r²SCAN+rVV10 gives a self-trapped hole in AgGaSiSe4 (space group I-4) (remark: no self-trapped carrier was found) an E<sub>trap</sub> of 0.00 eV.
r²SCAN with HSE06 band edges gives an Al atom occupying a Zn lattice site in zinc beryllium selenide (Zn<sub>3</sub>BeSe<sub>4</sub>) (space group No. 215) (remark: further charges may be stable) a (1+/1−) thermodynamic transition level above the valence band edge of 2.95 eV and a (1+/1−) thermodynamic transition level below the conduction band edge of 0.04 eV.
HSE06 gives the (010) surface of Sr2Cr3O8 (space group P-1) (ending in O over O and Sr, from the bulk band edges) a CBM depth below vacuum of 3.44 eV.
r2SCAN predicts that a (110) slab of silver zinc gallium selenide (AgZn<sub>2</sub>GaSe<sub>4</sub>) (space group No. 121) (AgGaSe<sub>2</sub>-terminated, with Se beneath, from the bulk band edges) has a CBM depth below vacuum of 4.45 eV.
r2SCAN predicts that the (110) surface of perovskite-type YRh3B (space group Pm-3m) (ending in half a plane of Rh over YRhB) has an E<sub>vac</sub> − E<sub>F</sub> of 4.01 eV.
r²SCAN+rVV10 with HSE06 band edges predicts that a N atom occupying an O lattice site in laurionite-type Ba(OH)I has a full width at half maximum of the emission band at 300 K for hole capture at charge -1 of 0.51 eV.
r2SCAN gives the Sc<sub>8</sub>As<sub>4</sub>S<sub>3</sub>(010) surface (space group No. 12) (Sc<sub>4</sub>As<sub>2</sub>S-terminated, with Sc<sub>4</sub>As<sub>2</sub>S<sub>2</sub> beneath) an E<sub>vac</sub> − E<sub>F</sub> of 3.26 eV.
r²SCAN+rVV10 gives the ordered Ba<sub>0.8</sub>Ca<sub>0.2</sub>S(10-17) surface (space group No. 166) (terminated by a half layer of Ca, with S beneath, from the bulk band edges) an ionization potential (IP) of 4.44 eV.
r2SCAN gives a (10-10) slab of yttrium scandium nickel telluride (Y<sub>3</sub>Sc<sub>3</sub>NiTe<sub>2</sub>) (space group No. 189) (Y-terminated, with Te beneath) a surface energy per unit area of 0.81 J/m².
r2SCAN gives the ordered Ga<sub>0.25</sub>Al<sub>1.75</sub>O<sub>3</sub>(01-12) surface (space group No. 148) (terminated by a half layer of O, with 4 O and 4 Al beneath, from the bulk band edges) a CBM depth below vacuum of 2.42 eV.
r²SCAN+rVV10 with HSE06 band edges gives a P atom occupying a Se lattice site in bismuth selenide (BiSe<sub>2</sub>) (space group No. 12) (Wyckoff 4i, x = 0.42, y = 0, z = 0.04, growth conditions giving the defect its lowest formation energy) (remark: further charges may be stable) a defect formation energy E^f for a mid-gap Fermi level of 1.18 eV.
r²SCAN with HSE06 band edges predicts that Mg on Ga's site in CaLaGa3S7 (space group P21) (site 2a at 0.51 0.15 0.76) has an emission FWHM at 300 K for electron capture in charge state 0 of 0.48 eV.